{"compound": "Si₂AsPCl₂", "space_group": "P2₁", "method": "PBE0", "volume [Å³ per atom]": 27}
{"compound": "GaMoGe", "space_group": "P3₂12", "method": "DFT-r2SCAN", "energy of formation [eV per atom]": -0.1}
{"compound": "Nb3Ga", "space_group": "P4/mmm", "system": "neutral Nb vacancy", "method": "DFT-r2SCAN", "change of the net moment by a vacancy [μB]": 0.00}
{"compound": "CoMn₃N", "space_group": "Pm3̄m", "method": "DFT-r2SCAN", "volume [Å³ per atom]": 12}